Simulation summary

beta-Ga2O3 (space group C2/m, #12), point defect Li_Ga, charge +1, spin 3/2, on the Ga site with 4 O at a mean 1.84 Å, about Cs symmetry, nucleus: Ga with 4 O at 1.82 to 1.89 Å, 3.54 Å from the atom with the most spin, mean of 2 alike by HSE06 (remark: the ground state is unsure) => Voronoi spin population of the atom -0.006 electrons, integrated s spin density inside the atomic PAW sphere -0.005 electrons, p contribution to the site's PAW-sphere spin magnetisation -0.010 electrons, integrated d spin density inside the atomic PAW sphere 0.005 electrons
N impurity at the bcc W Σ9 (114)[1-10] symmetric tilt GB, solute coverage 1.17 atoms/nm² by r2SCAN (remark: this method missed its lab check) => segregation energy at the most stable site, relative to the most stable site in bulk W (negative = bound) -2.61 eV
tetragonal rutile SnO2, point defect Tc_Sn, charge +2, spin 1/2, about D2h symmetry, nucleus: O with 3 Sn at 2.04 to 2.10 Å, 3.78 Å from the atom with the most spin, mean of 4 alike by HSE06 => ¹⁷O principal hyperfine coupling constant (smallest in magnitude) -4.65 MHz, oxygen-17 hyperfine interaction tensor eigenvalue with the middle absolute value -4.70 MHz, ¹⁷O principal hyperfine coupling constant (largest in magnitude) -10.2 MHz, core correction A1c to the ¹⁷O Fermi-contact hyperfine coupling 1.29 MHz
hydroxylated α-Al2O3(0001) with 15.3 bridging OH per nm², reaction O-H* + (O)2InMe* → (O)3In* + CH4 (later ligand exchange; following O-H* + InMe3 → O-InMe2* + CH4 and then O-H* + O-InMe2* → (O)2InMe* + CH4; the grafted In is bonded to two O and one OH of the surface), in-plane supercell area of 1.37 nm² by HSE06-D3(BJ)//r²SCAN+rVV10 (remark: not checked against measurements) => reaction energy ΔE with the products at infinite separation 1.43 eV, reaction energy with the products still adsorbed 1.15 eV, volatile by-product desorption energy 0.28 eV